r2SCAN+rVV10 predicts that an N atom (bonded to 2 C and Si, and to Cu of the surface) of intact adsorbed SiH2(NEt2)2 on adsorbate-free Cu (111) facet (adsorbed at a surface density of 0.67 × 10¹⁴ per cm²) has a smallest bond length d(N–C) of 1.48 angstrom, a longest N-C bond distance of 1.49 angstrom, a length of the N–Si bond of 1.79 angstrom, an adsorbate–substrate bond distance d(N–Cu) of 2.24 angstrom and a vertical distance above the highest heavy atom of the adsorbate-free surface of 2.4 angstrom. r2SCAN meta-GGA predicts that the point defect Ta$_{\mathrm{i}}$ in ordered Ga$_{0.75}$Al$_{0.25}$P in P$\bar{4}$3m, No. 215 (alloy with an ordered atomic arrangement) has a distance between Ta and its nearest neighbor P in the +4 charge state of 2.38 angstrom, a distance between Ta and its nearest neighbor Ga in the +2 charge state of 2.59 angstrom, a distance between Ta and its nearest neighbor Ga in the +1 charge state of 2.55 angstrom, a distance between Ta and its nearest neighbor Ga in the 0 charge state of 2.53 angstrom and a distance between Ta and its nearest neighbor Ga in the -1 charge state of 2.51 angstrom. r2SCAN with semicore states gives a Ga atom (bonded to 4 O at 1.83 to 1.89 Å) in amorphous In-Ga-Zn oxide (In:Ga:Zn = 4:1:1) (defect-free, quenched sample 5) (remark: such values missed their lab check; a learned potential made the glass; the sign means little, as η is near 1) a ⁷¹Ga NMR quadrupolar coupling parameter C_Q of 8.3 MHz. HSE06-D3(BJ)//r2SCAN+rVV10 with a ωB97M-V cluster correction gives the reaction N-H* + Cu(dmap)2 → N-Cu(dmap)* + Hdmap (first ligand exchange; dmap = 1-dimethylamino-2-propoxo) on β-Si$_3$N$_4$(0001) bearing 6.0 NH$_2$ groups and 6.0 NH groups per nm² (cell cross-section 1.50 nm² parallel to the surface) (remark: r2SCAN+rVV10 missed its lab check on barriers) an activation barrier from the adsorbed state of 0.98 eV, a TS energy vs. separated reactants of 0.00 eV, an E$_a$,rev (from adsorbed products) of 0.14 eV and an energetic span of the reaction path, desorption included (largest rise from any state to a later one) of 1.55 eV. GGA-PBEsol gives the band of the antisymmetric Ir-O stretch of O bonded to three Ir (2 modes per cell) at the reacting site after the step OH* → O* + H* (earlier: OH is adsorbed alone) on bare (111)-oriented Ir (cell covering 1.0 square nanometres) (remark: such values missed their lab check in r2SCAN+rVV10; the product may have lower forms) an intensity-weighted mean harmonic frequency of 367 cm⁻¹. r2SCAN on r2SCAN+rVV10 geometries gives the reaction Si-N + H2S → Si-SH + H-N of one molecule with one Si-N bond in amorphous SiOCN with 11 at.% H (Si$_{40}$O$_{40}$N$_{18}$C$_{10}$H$_{14}$ model) (3 typical bonds, averaged) (remark: barely checked against measurements; the glass is a bond-switching model; probably about 0.2 eV too low, to judge by coupled cluster on molecules; at some sites the attacked bond doesn't fully break) a transition state energy E$_{TS}$ (referenced to the free gas and pristine glass) of 2.50 eV and a reaction barrier measured from the molecule's most stable state beside the bond of 2.66 eV. LDA on r2SCAN+rVV10 geometries predicts that the short-circuited TiN(111)/Pca2_1-Hf$_{0.5}$Zr$_{0.5}$O$_2$(001)/TiN(111) heterostructure with each electrode terminated by its Ti plane (8 cation planes thick, ordered alloy, rock-salt TiN strained to fit the film, abrupt single-domain model, polarization counted from cubic fluorite, with W in place of all the outermost cations and 1 O added for each outermost cation at its top interface, polarized toward the top interface) (remark: not checked against measurements; sensitive to spin; the reference film became distorted at an interface) has an electron barrier shift ΔΦ$_e$ at the upper interface (nonstoichiometric minus stoichiometric) of 1.70 eV. DD-r2SCAN predicts that the point defect Va$_{\mathrm{Sb}}$ in zinc-blende GaSb (total magnetization (μB): 1 for q = 0, 0 for q = -1) (remark: one charge is never the lowest (negative U); the same atoms are lower as another defect; such values missed their lab check) has an E$_{rel}$ (q = -1, from the q = 0 geometry) of 0.43 eV.